[PBE0@PBE] ZrHf2Se6 (space group C2/m, #12), freestanding sheet, 3-layer: electron affinity (EA) = 4.46 eV
[r2SCAN] SnCaSiO5 (space group C2/c, #15), substitutional niobium impurity at the silicon site (NbSi), 1 in every 4 substituted: theoretical largest energy gap near the Fermi level = 3.704 eV, theoretical E_LUMO − E_HOMO = 0.000 eV